Simulation summary

| Formula | Symmetry | System | experiment | Method | Remark | Result |
|---|---|---|---|---|---|---|
| MgAl | P-6m2, No. 187 | - | - | LDA | doubtful: the k-mesh, or the interpolation on it, may be too coarse | N(E) within ~0.2 eV of EF 0.465 states/eV per atom; mean carrier speed at the Fermi energy 11.25 10⁵ m/s |
| Li2InSn | Fm-3m, No. 225 | at 4 GPa | - | LDA | - | average volume per atom 17.0 Å^3/atom |
| Sn5STe4 | I4/mmm, No. 139 | at 1.5 GPa | - | HSEsol | doubtful: the step to a band edge, which was taken from another method's bands, may not hold here | theoretical energy gap 0.00 eV |
| Nb4AsP3 | C2, No. 5 | +3% uniaxial strain along [010] | - | PET-OMAD-S (machine-learned potential) | - | average volume per atom 16.2 Å^3/atom |
| PbSi2N4 | Cc | - | - | HSE06@PBE | - | theoretical smallest valence-to-conduction band gap at the same k-point 2.165 eV |
| β′-MgAg | - | - | C11 = 83.8 GPa (beta', single crystal, 300 K), C12 = 56 GPa (B2, single crystal, 298 K) | PBEsol | - | N(E) within ~0.2 eV of EF 0.280 states/eV per atom; mean carrier speed at the Fermi energy 12.72 10⁵ m/s; arithmetic mean of the Voigt and Reuss shear moduli 31.84 GPa; E_Hill 83.42 GPa; second-order elastic constant C11 90.99 GPa; second-order elastic constant C12 64.15 GPa |
| TlCu4Se3 | P4/mmm, No. 123 | -1% uniaxial strain along [001] | - | PBEsol | - | N(E) within ~0.2 eV of EF 0.345 states/eV per atom; elastic strain energy 0.211 meV atom⁻¹; uniaxial stress σ (positive in tension) -0.375 GPa |
| InScO3 | P63/mmc, No. 194 | on the lattice of InGaO3 | - | HSE06 | - | theoretical energy gap 4.63 eV |
| Pt4Bi7Sb | R3, No. 146 | +5.4% shear strain between [1-100] and [11-20] | - | PBE | - | theoretical energy gap 0.00 eV |
| KCuTiN2 | P-4m2, No. 115 | +1% biaxial strain in the (001) plane | - | LDA | without LO-TO splitting | highest optical phonon frequency at Γ 548 1/cm |
| Mg4Zn3O7 | R3m, No. 160 | +0.5% biaxial strain in the (0001) plane | - | rigid-ion Morse (force field) | - | average volume per atom 9.4 Å^3/atom |
| MgPbO3 | Pm-3m | - | - | MACE-MPA-0 (machine-learned potential) | - | arithmetic mean of the Voigt and Reuss shear moduli 49.38 GPa; E_Hill 131.1 GPa; second-order elastic constant C11 262.0 GPa; second-order elastic constant C12 58.90 GPa; second-order elastic constant C44 29.07 GPa; Poisson's ratio (Hill) 0.327 |